compound  system  theory  remark  result
near-interface O vacancy in HfO₂/GaN(0001)  Ga-face (0001) GaN/a-HfO₂ interface 1, site 3.7 Å into the HfO₂, bonded to 3 Hf  r²SCAN  one site in one model; shallow levels aren't counted; includes a wider rearrangement of the stack; a lower structure may be missing  equilibrium defect charge state across the full band gap of GaN 2 e
C on Si's site near the interface of pseudomorphic Si0.75Ge0.25 on Si(001)  depth 2.1 Å in Si₀.₇₅Ge₀.₂₅ from interface 1, 4 Si nearest neighbours  HISS  one site in one model; shallow levels aren't counted  equilibrium defect charge state across the full band gap of Si₀.₇₅Ge₀.₂₅ 0.00 e
bare Al(111)  band of the symmetric N-C stretch of CH3 bonded to N (one mode per cell) at the reacting site after the step SiMe3* → SiMe2* + Me* (earlier: SiMe3(NMe2) dissociates at its bond to NMe2), 1.1 nm² cell  r2SCAN+rVV10  the product may have lower forms  mean bond distance of the stretching bonds 1.479 angstrom; axial component of the bond's Cartesian interatomic force constant 17.0 eV/Å²
formation of cyclo[C(CO)CHCHCHCH]* and H* from cyclo[C(CHO)CHCHCHCH]* on the Pt(111) facet  -  harmonic transition-state theory on optB88-vdW//rev-vdW-DF2  the same calculation in rev-vdW-DF2 missed its lab check on barriers  log10(k1/s⁻¹), forward step, T = 200 °C 8.6; log10(k1/s⁻¹), forward step, T = 300 °C 9.5; log10(k1/s⁻¹), forward step, T = 400 °C 10.2; log10 of the reverse rate constant in s⁻¹ at 300 °C, per site at unit coverages 4.1